{"compound": "ScPbIO6(11-20) slab", "space_group": "P312", "system": "8.1 Å thick layer", "method": "HSE06", "calculated E_gap [eV]": 3.29}
{"compound": "In3NP2", "space_group": "Imm2", "system": "Se(P), substituted fraction x = 1/10", "method": "r2SCAN", "calculated ε(lowest unoccupied) − ε(highest occupied) [eV]": 0.000}
{"compound": "Sc3GaO6", "space_group": "Cmc21", "method": "r2SCAN+D3(BJ)-ATM", "calculated largest Eg near the Fermi energy [eV]": 4.572, "calculated ε(lowest unoccupied) − ε(highest occupied) [eV]": 4.572}
{"compound": "InGaP2", "space_group": "R-3m", "experiment": "Ga0.5In0.5P (alloy, F-43m): band gap = 1.9 eV (298 K, direct, random alloy (disordered Ga/In))", "method": "WC", "calculated E_gap [eV]": 0.00}
{"compound": "MoAlSb", "system": "slab cut parallel to the (100) plane, ~9 Å thick, outermost Al replaced by In", "method": "PBEsol", "work function Φ [eV]": 4.36}
{"compound": "Ga4AlN2P3", "space_group": "R3m", "method": "LDA", "D(E) averaged from about 0.4 eV below to about 0.4 eV above EF [states/eV per atom]": 0.067}
{"compound": "CdZn2STe2", "space_group": "Imm2", "system": "Cl substituting for S, 1 in 5", "method": "mBEEF", "remark": "doubtful: it includes the strain energy of another functional's geometry", "ΔE_sub [eV]": 0.81}
{"compound": "Nb5IrRh4", "space_group": "P4/mmm", "method": "SevenNet-0 (machine-learned potential)", "Hill shear modulus [GPa]": 43.31, "E_VRH [GPa]": 122.2, "elastic stiffness constant C11 [GPa]": 257.5, "elastic stiffness constant C12 [GPa]": 191.9, "elastic stiffness constant C13 [GPa]": 214.4, "elastic stiffness constant C33 [GPa]": 329.6}
{"compound": "Al4AsSb3(11-20) slab", "space_group": "P3m1", "system": "4.3 Å thick layer", "method": "PBEsol", "calculated E_gap [eV]": 1.59}
{"compound": "TiWCN", "space_group": "P3", "method": "BEEF-vdW", "D(E) averaged from about 0.4 eV below to about 0.4 eV above EF [states/eV per atom]": 0.354}
{"compound": "chalcopyrite AgGaSe2", "space_group": "I-42d", "experiment": "band gap = 1.8 eV", "method": "GW (G0W0 from r2SCAN)", "calculated largest Eg near the Fermi energy [eV]": 1.199, "calculated ε(lowest unoccupied) − ε(highest occupied) [eV]": 1.199}
{"compound": "V5Cr3(110) slab", "space_group": "P4/mmm", "system": "10.2 Å thick layer", "method": "PBEsol", "surface energy per unit area [J/m²]": 3.01}
{"compound": "Na2In2SiS6", "space_group": "Cc", "system": "I(S) (site 1 of 6), substituted fraction x = 1/24", "method": "PBEsol", "remark": "doubtful: the moment doesn't fit the electron count, so bands are partly filled on this k-mesh", "M_tot per cell [Bohr magnetons]": 0.889, "largest local spin magnetic moment μ_spin [Bohr magnetons]": 0.200}
{"compound": "Mg4La5Al", "space_group": "P4/mmm", "system": "(110) surface, 5.5 Å film", "method": "r2SCAN", "work function Φ [eV]": 2.94}
{"compound": "NbIr", "space_group": "P4/mmm", "system": "(101) surface, 4.6 Å film", "experiment": "bulk NbIr (phase not stated): band gap = 0 eV (a metal, no gap)", "method": "PBEsol+DMFT", "calculated E_gap [eV]": 0.00}
{"compound": "Nb2RuSi2", "space_group": "C2/m", "system": "neutral Si-on-Nb antisite, 30-atom cell", "method": "r2SCAN", "average outward relaxation of the first-neighbor shell around the defect [Å]": -0.007, "largest displacement of a host atom [Å]": 0.173}
{"compound": "TaNi2Al3(110) slab", "space_group": "P4/mmm", "system": "4.0 Å thick layer", "method": "HISS+SOC", "calculated E_gap [eV]": 0.00}
{"compound": "Pb2HgO2Cl2", "space_group": "C2/m", "system": "sheet, 2 layers", "method": "LDA", "EA [eV]": 3.65}
{"compound": "TaNb3B4", "space_group": "Pm-3m", "method": "HSE06", "bulk modulus [GPa]": 257}
{"compound": "Na2HSI", "space_group": "P2_1/m", "method": "r2SCAN+D3(BJ)-ATM", "calculated largest Eg near the Fermi energy [eV]": 4.299, "calculated ε(lowest unoccupied) − ε(highest occupied) [eV]": 4.299}
{"compound": "SrCa5Ga4P8", "space_group": "C2", "method": "SCAN+rVV10", "remark": "doubtful: it includes the strain energy of another functional's geometry", "formation enthalpy [eV per atom]": -0.99}
{"compound": "Ti5Sn2", "space_group": "C2/m", "system": "Nb(Ti) (site 1 of 3), substituted fraction x = 1/20", "method": "PBEsol", "D(E) averaged from about 0.4 eV below to about 0.4 eV above EF [states/eV per atom]": 1.165}
{"compound": "In3NAsSb(010) slab", "space_group": "Cm", "system": "8.2 Å thick layer", "method": "MS-PBEl", "calculated minimum vertical band gap [eV]": 0.778}
{"compound": "AgCu3(11-20) slab", "space_group": "R-3m", "system": "4.0 Å thick layer", "method": "r2SCAN", "D(E) averaged from about 0.2 eV below to about 0.2 eV above EF [states/eV per atom]": 0.331}
{"compound": "Ta2Mo2Se7Te", "space_group": "Pm", "system": "neutral Mo vacancy (next to 5 Se and 1 Te), 24-atom cell, from the pure elements", "method": "HSE06+D3(BJ)", "remark": "doubtful: it includes the strain energy of another functional's geometry", "defect formation energy [eV]": 3.73}
{"compound": "SrPd2InSi(100) slab", "space_group": "P4/nmm", "system": "8.7 Å thick layer", "method": "HISS", "remark": "doubtful: it includes the strain energy of another functional's geometry", "surface energy per unit area [J/m²]": 0.94}
{"compound": "molybdenum disilicide(001) slab", "space_group": "Pnma", "system": "16.7 Å thick layer", "experiment": "MoSi2 (I4/mmm): work function = 4.5 eV", "method": "r2SCAN+SOC", "work function Φ [eV]": 3.68}
{"compound": "Hf3CoGe2(100) slab", "space_group": "Pnma", "system": "5.3 Å thick layer", "method": "HSE06", "calculated E_gap [eV]": 0.00}
{"compound": "Cu5Al2", "space_group": "R-3m", "method": "BEEF-vdW", "D(E) averaged from about 0.2 eV below to about 0.2 eV above EF [states/eV per atom]": 0.271}
{"compound": "Zr8Au", "space_group": "I4/mmm", "system": "(001) surface, 8.4 Å film", "method": "r2SCAN", "surface energy per unit area [J/m²]": 1.50}
{"compound": "ZnBi2O4(010) slab", "space_group": "C2/m", "system": "8.5 Å thick layer", "method": "HSE06", "EA [eV]": 2.68}
{"compound": "NbWMn4", "space_group": "F-43m", "system": "Zr(W), substituted fraction x = 1/4", "method": "r2SCAN", "remark": "doubtful", "ΔE_sub [eV]": -0.71}